First-principles data

- Mg3InGaO6 (R3m): SevenNet-l3i5 (machine-learned potential) lowest optical phonon at the zone centre (negative if imaginary) 60.02 cm⁻¹